{"compound": "La3Cu2InO9", "space_group": "P-3c1", "method": "r²SCAN+U", "density [g/cm³]": 7.15, "energy above competing phases [meV/atom]": 64}
{"compound": "K2TaNb3O11", "space_group": "P1", "method": "DFT-r2SCAN", "density [g/cm³]": 5.54, "energy above competing phases [meV/atom]": 30}
{"compound": "Cd4AlPTe4", "space_group": "P21", "method": "r²SCAN+rVV10", "density [g/cm³]": 5.44, "energy above competing phases [meV/atom]": 60, "cohesive energy [eV/atom]": 2.76}
{"compound": "CoSi9", "space_group": "P-3m1", "method": "DFT-r2SCAN", "density [g/cm³]": 2.95, "cohesive energy [eV/atom]": 4.74, "states at Fermi level [per eV per atom]": 0.167}
{"compound": "β-RbCuC2", "method": "DFT-r2SCAN", "density [g/cm³]": 2.89, "cohesive energy [eV/atom]": 4.73}
{"compound": "Mn4Fe3Sb3", "space_group": "P-3m1", "method": "r²SCAN+rVV10", "density [g/cm³]": 7.12, "energy above competing phases [meV/atom]": 36, "cohesive energy [eV/atom]": 3.81, "states at Fermi level [per eV per atom]": 0.57}
{"compound": "Bi2Sb2TeSe5", "space_group": "P2_1/m", "method": "r²SCAN+rVV10", "density [g/cm³]": 6.43, "energy above competing phases [meV/atom]": 29, "cohesive energy [eV/atom]": 2.98}
{"compound": "Ta7C", "space_group": "C2/m", "method": "DFT-r2SCAN", "density [g/cm³]": 16.07, "energy above competing phases [meV/atom]": 46, "cohesive energy [eV/atom]": 8.13}
{"compound": "Mn2SnSiO6", "space_group": "Cmmm", "method": "r²SCAN+U+rVV10", "density [g/cm³]": 5.25, "energy above competing phases [meV/atom]": 329}
{"compound": "Fe6Ni2Al", "space_group": "R-3", "method": "DFT-r2SCAN", "density [g/cm³]": 7.60, "energy above competing phases [meV/atom]": 94, "cohesive energy [eV/atom]": 4.64, "states at Fermi level [per eV per atom]": 0.77}
{"compound": "BiMnRhSe4", "space_group": "P21/c", "method": "r²SCAN+rVV10", "density [g/cm³]": 7.38, "energy above competing phases [meV/atom]": 72, "cohesive energy [eV/atom]": 3.78}
{"compound": "Fe8Ge2Si9", "space_group": "P4/mmm", "method": "DFT-r2SCAN", "density [g/cm³]": 6.35, "energy above competing phases [meV/atom]": 61, "cohesive energy [eV/atom]": 4.77, "states at Fermi level [per eV per atom]": 0.14}
{"compound": "AlPO4", "space_group": "P2221", "method": "DFT-r2SCAN", "density [g/cm³]": 2.35, "energy above competing phases [meV/atom]": 247, "cohesive energy [eV/atom]": 5.67, "experiment": "AlPO4 (trigonal, P3121): density = 2.56 g/cm³ (single crystal, 298 K)"}
{"compound": "V3BO", "space_group": "Cmcm", "method": "DFT-r2SCAN", "density [g/cm³]": 6.03, "energy above competing phases [meV/atom]": 113, "cohesive energy [eV/atom]": 5.81, "states at Fermi level [per eV per atom]": 0.52}
{"compound": "CrIrSi2", "space_group": "P2_1/m", "method": "DFT-r2SCAN", "density [g/cm³]": 9.09, "energy above competing phases [meV/atom]": 131, "cohesive energy [eV/atom]": 5.40, "states at Fermi level [per eV per atom]": 0.29}
{"compound": "Ca2MoO4", "space_group": "Pbca", "method": "r²SCAN+U", "density [g/cm³]": 4.31, "energy above competing phases [meV/atom]": 22}